Computed values

[r2SCAN meta-GGA] Pt6AgZn (P4/mmm): imaginary part of the interband dielectric function at 0.5 eV = 92, imaginary part of the interband dielectric function at 0.75 eV = 75, imaginary part of the interband dielectric function at 1 eV = 63, imaginary part of the interband dielectric function at 1.25 eV = 29, imaginary part of the interband dielectric function at 1.5 eV = 28, imaginary part of the interband dielectric function at 2 eV = 21
[r²SCAN+rVV10] Y4Te3Se (R-3m): imaginary part of the interband dielectric function at 3 eV = 2.2, imaginary part of the interband dielectric function at 5 eV = 7.9
[r²SCAN+rVV10] CuAuBi (P-3m1): imaginary part of the interband dielectric function at 0.5 eV = 61, imaginary part of the interband dielectric function at 0.75 eV = 57, imaginary part of the interband dielectric function at 1 eV = 55, imaginary part of the interband dielectric function at 1.25 eV = 37, imaginary part of the interband dielectric function at 1.5 eV = 34, imaginary part of the interband dielectric function at 2 eV = 20
[r2SCAN meta-GGA] Rb3Pb4F12 (Im-3): imaginary part of the interband dielectric function at 0.5 eV = 0.18, imaginary part of the interband dielectric function at 0.75 eV = 0.14, imaginary part of the interband dielectric function at 1 eV = 0.08, imaginary part of the interband dielectric function at 1.25 eV = 0.05, imaginary part of the interband dielectric function at 1.5 eV = 0.03, imaginary part of the interband dielectric function at 2 eV = 0.01